Calculated properties

## Hf₅Te₄ in No. 87, Mo incorporated on the Hf sublattice (12-fold site), 20% Mo
r²SCAN results
lattice constant a: 10.49 Å
lattice constant c: 3.861 Å
mean distance from the doped site to its 12 nearest neighbours: 3.001 Å
change in volume per atom: -2.441 %